Calculated properties

Task: estimate the HSE06 result for Gd4Ru6O19 (I23).
Answer: computed energy band gap 0.21 eV

Q: What does r2SCAN+U+rVV10 give for TlCdFeCl₅ (C2/c)?
A: The computed energy band gap is 2.96 eV.

Q: What does HSE06 give for BaSnOS (Pbcm)?
A: The computed energy band gap is 3.40 eV.

Q: What does r2SCAN give for NiAs-type VP?
A: The computed energy band gap is 0.00 eV.

Q: What does HSE06 give for Sn₅Te₆ (C2/m)?
A: The computed energy band gap is 0.00 eV.

Task: estimate the HSE06 result for ordered Cr₂Ga₀.₅Al₀.₅ (Cmmm).
Answer: computed energy band gap 0.00 eV

Q: What does HSE06 give for Mg2B24C (P-4n2)?
A: The computed energy band gap is 3.39 eV.

Task: estimate the HSE06 result for Ca₂FeRh₂ (Immm).
Answer: computed energy band gap 0.00 eV

Q: What does r2SCAN give for La₂NiSn₃ (Pmm2)?
A: The computed energy band gap is 0.00 eV.

Task: estimate the r2SCAN result for SrRh2IrGa4 (R-3m).
Answer: computed energy band gap 0.00 eV

Task: estimate the HSE06 result for C₂₂H₃₂Na₂O₁₆ (P-1).
Answer: computed energy band gap 4.26 eV

Q: What does r2SCAN give for Y3ZrNi8 (R3m)?
A: The computed energy band gap is 0.00 eV.

Task: estimate the HSE06 result for MnTe (P2₁/m).
Answer: computed energy band gap 1.32 eV
As measured, MnTe (hexagonal, P63/mmc) has an optical gap of 1.35 eV (80 K, optical absorption).

Task: estimate the HSE06 result for Rb2CaEuSb2 (P-4m2).
Answer: computed energy band gap 1.91 eV

Q: What does HSE06 give for MgNiTi₂O₆ (R3)?
A: The computed energy band gap is 4.58 eV.

Task: estimate the HSE06 result for CuGeSe₃ (P2₁/m).
Answer: computed energy band gap 0.00 eV